DFT results

DD-RSH-CAM gives C(N) in orthorhombic ZnGaON in Pca21 a (0/+1) CTL above the VBM of 0.92 eV, a donor ionization energy (0/+1) of 2.50 eV, an acceptor ionization energy (−1/0) of 1.91 eV and a (−1/0) CTL below the CBM of 1.51 eV. r²SCAN with spin–orbit coupling predicts that trigonal Mo3CrGa2C2 in P3m1 has an orbital contribution to the Cr magnetic moment with spins oriented along the c axis of -0.002 μB and an orbital moment of Cr for a-axis magnetisation of 0.004 μB. r2SCAN predicts that orthorhombic LaMg2Pt in Cmcm has a main component Vzz of the EFG tensor at Pt of 31.0 ×10²¹ V/m² and an EFG asymmetry (Pt) of 0.68. HSE06 with a spin-orbit shift gives SbI3 on GeBi2Te4 a calculated energy gap of GeBi2Te4 of 0.532 eV and a calculated energy gap of SbI3 of 2.416 eV.